Computed values

Q: What does rev-vdW-DF2 give for the band of the O-H stretch of hydrogen-bonded OH bonded to Si (2 modes per cell) at the reacting site before the step Hf-O-H* + GaMe3 → Hf-O-GaMe2* + CH4 (earlier: HfCl4 binds at O-H and loses Cl as HCl, then H2O replaces the grafted group's Cl with OH, releasing HCl (three times)) on α-cristobalite SiO2(101) slab bearing 4.9 single silanols (≡Si-OH) per square nanometer of surface (1.6 nm² cell) (remark: such values missed their lab check in r2SCAN+rVV10)?
A: The intensity-weighted band centre (harmonic) is 3206 cm⁻¹.